ZrPdSn (space group F4̄3m, #216); r²SCAN; relative total energy ΔE of the PbFCl-type polymorph 170 meV atom⁻¹
MgPdTe (space group F4̄3m, #216); r²SCAN; relative total energy ΔE of the PbFCl-type polymorph 72 meV atom⁻¹